Calculated properties

## Ge(111) with one Br on each top Ge atom, etch step (*Ge)3GeBr + H2O(g) + H2O(g) → (*Ge)3Ge(OH) + HBr(g) + H2O(g) (H2O replacing Br, with a second H2O as the proton's relay), A = 1.25 nm² per surface cell
ωB97M-V//r²SCAN+rVV10 results
remark: not checked against measurements
co-adsorption energy of both molecules before reaction (negative if bound): -0.49 eV
reaction energy ΔE = E(separated products) − E(separated reactants): 0.74 eV
reaction energy to the adsorbed products, referenced to the separated reactants, excluding desorption: 0.07 eV
ΔE_des for both gaseous products: 0.66 eV